orthorhombic CrCo [Pmma] was studied in DFT-r2SCAN (remark: doubtful: a missing or small moment may come from starting with too little spin, or none), where its ΔE_f equals 0.33 eV atom⁻¹.
orthorhombic Cs₂MgBr₃Cl [Immm] was studied in DFT-r2SCAN, where its volume per atom equals 35.4 Å³/atom.
Fe5AgPt3Ni [Pmm2] was studied in EAM (force field), where its elastic-constant Debye temperature T_D equals 266.0 K.
Within DFT-HSE06, the (101̄1) surface of trigonal MgZn₂N₂ [P3̄m1] (5.1 Å film) is found to have a mean nearest-neighbor separation of 2.073 Å, a film thickness (nucleus to nucleus) of 3.686 Å and a minimum nearest-neighbour distance of 1.987 Å.